DFT results

compound; space group; case; theory; result
Ag2Cu3F8; C2/m; -; r2SCAN meta-GGA; net magnetic moment μ 0.23 μ_B/atom
CaHfV2O8; I-4m2, no. 119; (100) facet, film thickness 3.5 Å; DFT (PBEsol); ionization potential (IP) 7.14 eV